DFT results

DFT-r2SCAN predicts that Ga on Sn's site in rutile SnO2 (space group P42/mnm) (charge -1) has a Ga–O distance to the 4 nearest O neighbors of 2.02 Å, a harmonic gallium–oxygen stretch constant for the 4 closest oxygen atoms of 2.8 eV/Å², an interatomic distance r between Ga and its 5th–6th closest O atoms of 2.02 Å and a radial spring constant between gallium and the 5th to 6th closest oxygen atoms of 2.3 eV/Å².